Computed values

At the r²SCAN+DMFT at 600 K, paramagnetic level, orthorhombic CuO$_{2}$Sr (double counting: following, kelvin: 600) shows a paramagnet's largest lasting local moment along one axis by DMFT of 0.80 μB and a largest instantaneous local moment along one axis by DMFT of 0.92 μB.
At the r²SCAN+DMFT at 600 K, paramagnetic level, BO$_{3}$W (R-3c) (double counting: following, kelvin: 600) shows a paramagnet's largest lasting local moment along one axis by DMFT of 2.83 μB and a largest instantaneous local moment along one axis by DMFT of 2.96 μB.